First-principles data

When the gas-phase reaction InMe2(dmp) + HF → InMeF(dmp) + CH4 (dmp: 3-dimethylaminopropyl) is calculated with transition-state theory on CCSD(T)//PBE0-D3(BJ) (remark: not checked against measurements; the barrier from the reactants' complex may be much higher), the log10 of the rate per molecule in s⁻¹ under 100 Pa of the co-reactant (200 °C) is -0.7, the log10 of the rate per molecule in s⁻¹ under 100 Pa of the co-reactant (300 °C) is -0.1 and the log10 of the rate per molecule in s⁻¹ under 100 Pa of the co-reactant (400 °C) is 0.3.
When the gas-phase reaction Mo(iPr-amd)3 + NH3 → Mo(NH2)(iPr-amd)2 + HiPr-amd (iPr-amd: N,N'-diisopropylacetamidinato) is calculated with transition-state theory on PBE0-D3(BJ) (remark: not checked against measurements; the saddle lies below the separated products; a ground state's spin is unsure; the barrier from the reactants' complex may be much higher), the log10 of the rate per molecule in s⁻¹ under 100 Pa of the co-reactant (200 °C) is -0.9, the log10 of the rate per molecule in s⁻¹ under 100 Pa of the co-reactant (300 °C) is 0.1 and the log10 of the rate per molecule in s⁻¹ under 100 Pa of the co-reactant (400 °C) is 0.4.
When the gas-phase reaction Rh(C5Me5)(CO)2 + NH3 → Rh(NH2)(CO)2 + C5Me5H is calculated with transition-state theory on ωB97M(2)//PBE0-D3(BJ) (remark: not checked against measurements; the saddle lies below the separated products; the barrier from the reactants' complex may be much higher), the log10 of the rate per molecule in s⁻¹ under 100 Pa of the co-reactant (200 °C) is -15.8, the log10 of the rate per molecule in s⁻¹ under 100 Pa of the co-reactant (300 °C) is -12.7 and the log10 of the rate per molecule in s⁻¹ under 100 Pa of the co-reactant (400 °C) is -10.5.
We ran transition-state theory on r2SCAN-D4//PBE0-D3(BJ) on the gas-phase reaction IrBr3 + NH3 → IrBr2(NH2) + HBr (remark: not checked against measurements; the saddle lies below the separated products; a ground state's spin is unsure; the products need a change of spin; the barrier from the reactants' complex may be much higher) and found that its log10 of the rate per molecule in s⁻¹ under 100 Pa of the co-reactant (200 °C) is -0.3, its log10 of the rate per molecule in s⁻¹ under 100 Pa of the co-reactant (300 °C) is 0.3 and its log10 of the rate per molecule in s⁻¹ under 100 Pa of the co-reactant (400 °C) is 0.7.
We ran transition-state theory on r2SCAN-D4//PBE0-D3(BJ) on the gas-phase reaction InCp + H2O → In(OH) + CpH (remark: not checked against measurements; the saddle lies below the separated products; the barrier from the reactants' complex may be much higher) and found that its log10 of the rate per molecule in s⁻¹ under 100 Pa of the co-reactant (200 °C) is -1.9, its log10 of the rate per molecule in s⁻¹ under 100 Pa of the co-reactant (300 °C) is -0.9 and its log10 of the rate per molecule in s⁻¹ under 100 Pa of the co-reactant (400 °C) is -0.3.
When the gas-phase reaction SeMe2 + H2O → SeMe(OH) + CH4 is calculated with transition-state theory on CCSD(T)//PBE0-D3(BJ) (remark: not checked against measurements; the barrier from the reactants' complex may be much higher), the log10 of the rate per molecule in s⁻¹ under 100 Pa of the co-reactant (200 °C) is -36.7, the log10 of the rate per molecule in s⁻¹ under 100 Pa of the co-reactant (300 °C) is -29.8 and the log10 of the rate per molecule in s⁻¹ under 100 Pa of the co-reactant (400 °C) is -24.8.
We ran transition-state theory on ωB97M(2)//PBE0-D3(BJ) on the gas-phase reaction SnF4 + H2S → SnF3(SH) + HF (remark: not checked against measurements; the barrier from the reactants' complex may be much higher) and found that its log10 of the rate per molecule in s⁻¹ under 100 Pa of the co-reactant (200 °C) is 1.0, its log10 of the rate per molecule in s⁻¹ under 100 Pa of the co-reactant (300 °C) is 1.3 and its log10 of the rate per molecule in s⁻¹ under 100 Pa of the co-reactant (400 °C) is 1.6.
We ran transition-state theory on ωB97M-V//PBE0-D3(BJ) on the gas-phase reaction Zn(NEtMe)2 + NH3 → Zn(NH2)(NEtMe) + HNEtMe (remark: not checked against measurements; the barrier from the reactants' complex may be much higher) and found that its log10 of the rate per molecule in s⁻¹ under 100 Pa of the co-reactant (200 °C) is 1.2, its log10 of the rate per molecule in s⁻¹ under 100 Pa of the co-reactant (300 °C) is 1.4 and its log10 of the rate per molecule in s⁻¹ under 100 Pa of the co-reactant (400 °C) is 1.6.
When the gas-phase reaction Hf(OEt)4 + H2O → Hf(OH)(OEt)3 + EtOH is calculated with transition-state theory on ωB97M-V//PBE0-D3(BJ) (remark: not checked against measurements; the saddle lies below the separated products; the reactants first form a complex; the barrier from the reactants' complex may be much higher), the log10 of the rate per molecule in s⁻¹ under 100 Pa of the co-reactant (200 °C) is 2.4, the log10 of the rate per molecule in s⁻¹ under 100 Pa of the co-reactant (300 °C) is 2.2 and the log10 of the rate per molecule in s⁻¹ under 100 Pa of the co-reactant (400 °C) is 2.1.
We ran transition-state theory on ωB97M-V//PBE0-D3(BJ) on the gas-phase reaction AuMe3(PMe3) + NH3 → AuMe2(NH2)(PMe3) + CH4 (remark: not checked against measurements; the barrier from the reactants' complex may be much higher) and found that its log10 of the rate per molecule in s⁻¹ under 100 Pa of the co-reactant (200 °C) is -16.4, its log10 of the rate per molecule in s⁻¹ under 100 Pa of the co-reactant (300 °C) is -13.0 and its log10 of the rate per molecule in s⁻¹ under 100 Pa of the co-reactant (400 °C) is -10.6.
We ran transition-state theory on ωB97M-V on the gas-phase reaction Ru(acac)2(cod) + H2 → RuH(acac)(cod) + Hacac (acac: acetylacetonato, cod: 1,5-cyclooctadiene) (remark: not checked against measurements; oxidative addition wasn't searched) and found that its log10 of the rate per molecule in s⁻¹ under 100 Pa of the co-reactant (200 °C) is -6.3, its log10 of the rate per molecule in s⁻¹ under 100 Pa of the co-reactant (300 °C) is -4.5 and its log10 of the rate per molecule in s⁻¹ under 100 Pa of the co-reactant (400 °C) is -3.2.
We ran transition-state theory on r2SCAN-D4//PBE0-D3(BJ) on the gas-phase reaction HfCp2Cl2 + NH3 → HfCpCl2(NH2) + CpH (remark: not checked against measurements; the barrier from the reactants' complex may be much higher) and found that its log10 of the rate per molecule in s⁻¹ under 100 Pa of the co-reactant (200 °C) is -9.5, its log10 of the rate per molecule in s⁻¹ under 100 Pa of the co-reactant (300 °C) is -7.4 and its log10 of the rate per molecule in s⁻¹ under 100 Pa of the co-reactant (400 °C) is -5.9.